Calculated properties

AM05 run on CoNiCu₄Al₄ [Cm], under uniaxial strain of +1% in the [001] direction finished: D(E) averaged from about 0.2 eV below to about 0.2 eV above EF = 0.535 states/eV per atom
HSE06 run on TiWNiAl₅ [P2] finished: D(E) averaged from about 0.2 eV below to about 0.2 eV above EF = 0.364 states/eV per atom
r2SCAN run on Sc₂AsS [R-3m] finished: D(E) averaged from about 0.2 eV below to about 0.2 eV above EF = 0.373 states/eV per atom, ⟨vF⟩ = 6.301 10⁵ m/s
PBEsol run on ZnP2 [R3m] finished: D(E) averaged from about 0.2 eV below to about 0.2 eV above EF = 0.308 states/eV per atom, ⟨vF⟩ = 9.856 10⁵ m/s
PBEsol run on TiMo₂Ni [R-3m] finished: D(E) averaged from about 0.2 eV below to about 0.2 eV above EF = 1.283 states/eV per atom, ⟨vF⟩ = 2.745 10⁵ m/s
r2SCAN run on FePdS₂ [P-6m2], under uniaxial strain of -1% in the [0001] direction finished: D(E) averaged from about 0.2 eV below to about 0.2 eV above EF = 0.532 states/eV per atom, ⟨vF⟩ = 3.922 10⁵ m/s, spin polarization near EF = 30.30 %, max. atomic spin moment ms = 2.569 μ_B
PBEsol run on PbGeAs₂ [I-42d], constrained to the CdGeAs₂ lattice finished: D(E) averaged from about 0.2 eV below to about 0.2 eV above EF = 0.472 states/eV per atom
LAK run on MgHfNi₄ [F-43m], biaxially strained by -3.6% in the (001) plane finished: D(E) averaged from about 0.2 eV below to about 0.2 eV above EF = 0.630 states/eV per atom
AM05 run on La4AgAuGa4 [Cm] finished: D(E) averaged from about 0.2 eV below to about 0.2 eV above EF = 0.813 states/eV per atom
r2SCAN run on Ti₃NiS₆ [R-3], biaxially strained by +0.8% in the (0001) plane finished: D(E) averaged from about 0.2 eV below to about 0.2 eV above EF = 0.346 states/eV per atom, elastic strain energy = 1.061 meV atom⁻¹, average of the two in-plane principal stresses (tension taken as positive) = 1.480 GPa
PBEsol run on Ti₃CoS₆ [R-3] finished: D(E) averaged from about 0.2 eV below to about 0.2 eV above EF = 0.477 states/eV per atom
LDA run on Mg₄RhPd₂Ag [R-3m], biaxially strained by -1.5% in the (11-20) plane finished: D(E) averaged from about 0.2 eV below to about 0.2 eV above EF = 0.408 states/eV per atom
WC run on WGeO₄ [P4/mmm] finished: D(E) averaged from about 0.2 eV below to about 0.2 eV above EF = 0.543 states/eV per atom
r²SCAN-L run on Ti2MoGe2Si4 [C222], +0.75% biaxial strain in the (100) plane finished: D(E) averaged from about 0.2 eV below to about 0.2 eV above EF = 0.316 states/eV per atom
LDA run on Y₃PdNiCuSi₃ [P-6] finished: D(E) averaged from about 0.2 eV below to about 0.2 eV above EF = 0.327 states/eV per atom
HSE06 run on Pd7Sn3 [C2/m], +3% biaxial strain in the (001) plane, other dimensions held finished: D(E) averaged from about 0.2 eV below to about 0.2 eV above EF = 0.348 states/eV per atom, elastic strain energy = 27.81 meV atom⁻¹, average of the two in-plane principal stresses (tension taken as positive) = 8.166 GPa
r2SCAN run on Sr₆Pt₂Au [P-31m], (0001)-plane biaxial strain: +2.4%, cell clamped out of plane (remark: doubtful: the k-mesh, or the interpolation on it, may be too coarse) finished: D(E) averaged from about 0.2 eV below to about 0.2 eV above EF = 0.523 states/eV per atom
mBEEF run on FePt₅ [Cmmm] finished: D(E) averaged from about 0.2 eV below to about 0.2 eV above EF = 0.848 states/eV per atom, spin polarization near EF = -8.03 %, max. atomic spin moment ms = 3.520 μ_B
rVV10 run on YRh₂InGe [P4/nmm] finished: D(E) averaged from about 0.2 eV below to about 0.2 eV above EF = 0.572 states/eV per atom
r²SCAN+SOC run on MoS₂ [R-3m], constrained to the NbS₂ lattice finished: D(E) averaged from about 0.2 eV below to about 0.2 eV above EF = 0.426 states/eV per atom, ⟨vF⟩ = 3.184 10⁵ m/s
PBEsol run on Ce₂CuRuSi₂ [P-4m2] (remark: doubtful) finished: D(E) averaged from about 0.2 eV below to about 0.2 eV above EF = 2.323 states/eV per atom
MS1 run on ordered Mo₂.₅W₀.₅Ru₂ [P4/mmm] finished: D(E) averaged from about 0.2 eV below to about 0.2 eV above EF = 1.199 states/eV per atom
PBEsol run on WO₃ [P6/mmm], constrained to the UO₃ lattice finished: D(E) averaged from about 0.2 eV below to about 0.2 eV above EF = 0.146 states/eV per atom
MS-PBEl run on WGe₂ [I4/mmm], (110)-plane biaxial strain: +2.4%, cell clamped out of plane finished: D(E) averaged from about 0.2 eV below to about 0.2 eV above EF = 0.309 states/eV per atom, ⟨vF⟩ = 4.513 10⁵ m/s
PBEsol run on ordered Ta₀.₅Nb₀.₅N [Cm], under 3 GPa pressure finished: D(E) averaged from about 0.2 eV below to about 0.2 eV above EF = 0.265 states/eV per atom
WC run on Lu₄Co₂NiZn [R-3m] finished: D(E) averaged from about 0.2 eV below to about 0.2 eV above EF = 0.707 states/eV per atom
HSE06 run on GaB2 [P6/mmm] finished: D(E) averaged from about 0.2 eV below to about 0.2 eV above EF = 0.133 states/eV per atom
PBEsol run on LaOs₂Zn₂C [P4/mmm] finished: D(E) averaged from about 0.2 eV below to about 0.2 eV above EF = 0.546 states/eV per atom
BEEF-vdW run on Ta2Ru5Co [P4/mmm], +3% biaxial strain in the (100) plane, other dimensions held finished: D(E) averaged from about 0.2 eV below to about 0.2 eV above EF = 1.274 states/eV per atom
PBEsol run on LiNi₅ [P-62m] finished: D(E) averaged from about 0.2 eV below to about 0.2 eV above EF = 1.449 states/eV per atom, spin polarization near EF = -72.66 %, max. atomic spin moment ms = 0.564 μ_B
r2SCAN run on In4NAs3 [Pmm2] finished: D(E) averaged from about 0.2 eV below to about 0.2 eV above EF = 0.030 states/eV per atom
LDA run on A15 Ta₃Sn, under uniaxial strain of +3% in the [111] direction finished: D(E) averaged from about 0.2 eV below to about 0.2 eV above EF = 1.035 states/eV per atom, elastic strain energy = 2.157 meV atom⁻¹, stress along the uniaxial loading direction (positive for tension) = 1.623 GPa